DFT results

an antiparallel bilayer of WS2 in AbA BaB stacking, sites lettered from the bottom, anions in capitals / HSE06 on r2SCAN+rVV10 geometries (remark: not checked against measurements) / VBM at Γ relative to the vacuum level above -5.750 eV / fraction of the VBM state localized on layer 1 from the bottom 50 % / fraction of the VBM state localized on layer 2 from the bottom 50 % / vacuum-aligned CBM at K (top-side vacuum reference) -3.804 eV / share of the CBM partial charge density in layer 1 from the bottom 50 % / share of the CBM partial charge density in layer 2 from the bottom 50 %
α-cristobalite SiO2(101) with 4.9 single silanols per nm², etch step (*O)3Si(OH) + HCl(g) → (*O)2SiCl(OH) + *OH (HCl breaking the Si-O back bond), 1.63 nm² cell / transition-state theory on HSE06-D3(BJ)//r2SCAN+rVV10 (remark: r2SCAN+rVV10 missed its lab check on barriers) / base-10 logarithm of the forward rate per unoccupied site in s⁻¹, from the gas at 1 Torr, 25 °C -15.6 / base-10 logarithm of the forward rate per unoccupied site in s⁻¹, from the gas at 1 Torr, 250 °C -8.2 / base-10 logarithm of the forward rate per unoccupied site in s⁻¹, from the gas at 1 Torr, 600 °C -4.1 / log10 of the rate constant (s⁻¹) from the adsorbed state at 25 °C -12.3 / log10 of the rate constant (s⁻¹) from the adsorbed state at 250 °C -1.9 / log10 of the rate constant (s⁻¹) from the adsorbed state at 600 °C 3.6
gas-phase reaction cyclo[C(CH3)CH2CH2CH2CH] → cyclo[C(CH3)CHCH2CH2CH] + H / a collision-limit estimate on ωB97M(2)//PBE0-D3(BJ) with Lindemann falloff (remark: not checked against measurements) / common logarithm of an upper bound to k in s⁻¹ at 300 °C, N2 bath gas at 100 Pa -15.6
elementary step CH3CH(OH)CH2NCH2* → CH3CH(O)CH2NCH2* + H* on the Ni-terminated (100) surface of δ-Ni2Si (axes b < a < c) / rev-vdW-DF2 / r(O···H) of the scissile bond in the transition structure 1.61 angstrom / rigid-slab imaginary frequency at the first-order saddle point, given as a positive number 719 cm-1 / net atomic Bader charges summed over the adsorbate in the transition state -0.98 e / ZPE(TS) − ZPE(reactant state) -0.18 eV
InGaZnO4 (amorphous), In atom (neighbours O at 2.09, 2.10, 2.18, 2.18 and 2.21 Å; nearest metal Zn at 3.26 Å; 4.86 Å from the defect) at an O vacancy (charge +1; the missing O was bonded to 2 In and 1 Ga; nearest metals In at 2.1 Å, In at 2.2 Å, Ga at 3.0 Å, In at 3.2 Å and Ga at 3.5 Å) / r2SCAN (remark: not checked against measurements; a learned potential made the glass; it may ionize in a larger cell; this method's Ga and In couplings were 30 to 70% too small in two measured radicals; the isotropic part lacks core polarization; this form is never the stable one in HSE06) / isotropic part of the ¹¹⁵In hyperfine tensor 259 MHz / ¹¹⁵In HFCC (smallest-magnitude principal component) 253 MHz / intermediate-magnitude principal value of the ¹¹⁵In hyperfine tensor 254 MHz / largest-magnitude principal value of the ¹¹⁵In hyperfine tensor 269 MHz
pair of neutral N and K atoms in vacuum, lowest electronic state found, relative to the separated-atom limit / scalar-relativistic PBE0 (remark: not checked against measurements) / E_int at R = 0.35 Å 893.2 eV / E_int at R = 0.4 Å 646.2 eV / E_int at R = 0.45 Å 484.3 eV / E_int at R = 0.5 Å 371.9 eV / E_int at R = 0.6 Å 220.3 eV / E_int at R = 0.7 Å 126.1 eV
SF4 adsorbed on hydroxylated monoclinic HfO2(-111), with 2.3 terminal OH and 2.3 bridging OH per nm², coverage 0.76 per nm², intact / r2SCAN+rVV10 (remark: partly dissociated, with a bond stretched by over 18%; at best metastable, as a reacted form is lower in r2SCAN+rVV10) / net Bader charge of the adsorbate -0.17 e / vacuum level shift ΔE_vac due to adsorption -0.01 eV
gaseous MoHCl2, name: dichlorohydridomolybdenum / CCSD(T)//ωB97X-D3(BJ) (remark: not checked against measurements) / vertical ionisation energy (VIE) 8.92 eV / adiabatic ionisation energy 8.73 eV / EA_v 1.82 eV / adiabatic EA 2.49 eV / anion VDE 2.89 eV
amorphous GeS2, one H2 molecule / rev-vdW-DF2 on r2SCAN+rVV10 geometries (remark: not checked against measurements; a learned potential made the glass) / E_sol (most stable site, vs. free gas, < 0 if bound, median of 5 cells) -0.12 eV
hexagonal gallium mononitride, V_Ga defect, charge -1, spin 1, about Cs symmetry, nucleus: Ga with 4 N at 1.86 to 1.98 Å, 3.85 Å from the atom with the most spin, mean of 2 alike / DD-PBE0 on HSE06 geometries (remark: the isotropic part lacks core polarization) / Fermi contact term for ⁶⁹Ga -5.91 MHz / axial hyperfine coupling constant b of ⁶⁹Ga (with A∥ = a + 2b) 0.42 MHz
hydrolysis of the Si–N linkage of the Si(NH2)2-NH moiety in a ring-shaped silicon nitride model cluster, Si(NH2)2NH(SiH2NH), in water with H3O⁺ acting as the acid, 3 extra explicit H2O, [etchant] = 1 M, associative alternative to the lowest pathway found / r2SCAN-D4/SMD//B3LYP-D4 (remark: this method missed its lab check; ωB97M-V's Si-N barriers are far below those from measured etch rates) / largest free energy barrier at 25 °C measured from the reactants or any preceding minimum 15.2 kJ/mol
amorphous phase of In-Ga-Zn-O with 2:1:1 cation stoichiometry, O atom (bonded to 3 In and 1 Ga; 3.28 Å from the defect) at an O vacancy (charge 0; the missing O was bonded to 1 In, 1 Ga and 1 Zn; nearest metals Zn at 1.5 Å, Ga at 1.7 Å, In at 2.1 Å, Ga at 2.9 Å and Zn at 3.5 Å) / r2SCAN (remark: such values missed their lab check; a learned potential made the glass) / ¹⁷O quadrupolar coupling constant C_Q -2.28 MHz / EFG asymmetry parameter η 0.62
gallium zinc oxide (amorphous, 2 Ga per 1 Zn), O atom (bonded to 2 Ga and 1 Zn at 1.85 to 1.94 Å), pristine, quenched model 1 / r2SCAN with semicore states (remark: such values missed their lab check; a learned potential made the glass) / ¹⁷O quadrupolar coupling constant C_Q 5.72 MHz
hydroxylated (0001) surface of α-Al2O3 with a bridging OH coverage of 15.3 per nm², ordered monolayer of the silanetriol C8H20O3Si (O-H* + R-Si(OH)3 → O-Si(OH)2R* + H2O, R = octyl) / optB88-vdW on rev-vdW-DF2 geometries (remark: not checked against measurements; the silanes aren't cross-linked; a small difference, which magnifies errors) / differential reaction energy per molecule from 3.41 to 5.11 molecules/nm² (negative = favorable) -0.2 eV
gaseous AuCl(NH3), name: amminechlorogold / binary-encounter-Bethe (BEB) theory on Hartree-Fock orbitals with an ωB97M-V threshold (remark: not checked against measurements; Hartree-Fock's electronic state may differ from DFT's) / total ionization cross section at an incident electron energy of 70 eV 13.2 Å² / total ionization cross section at an incident electron energy of 100 eV 12.8 Å² / total ionization cross section at an incident electron energy of 200 eV 10.2 Å² / total ionization cross section at an incident electron energy of 500 eV 6.07 Å² / total ionization cross section at an incident electron energy of 1000 eV 3.70 Å²
CH2C(O)CHC(CH)O on the (111) surface of rhodium precovered with 4.0 nitrogen atoms per nm², cell cross-section 1.01 nm^2 / r2SCAN+rVV10//rev-vdW-DF2 (remark: the same calculation in rev-vdW-DF2 missed its lab check on clean surfaces; the slab's lower magnetic state isn't used) / ΔEf (vs. CH4(g), H2O(g), H2(g)) 6.52 eV / shift in adsorption energy vs. the clean surface (positive if weaker) 0.49 eV